Computed values

SnZn2PdSr (Imm2)
functional: DFT (r2SCAN)
imaginary part of the interband dielectric function at 0.5 eV: 25
imaginary part of the interband dielectric function at 0.75 eV: 30
imaginary part of the interband dielectric function at 1 eV: 28
imaginary part of the interband dielectric function at 1.25 eV: 22
imaginary part of the interband dielectric function at 1.5 eV: 28
imaginary part of the interband dielectric function at 2 eV: 20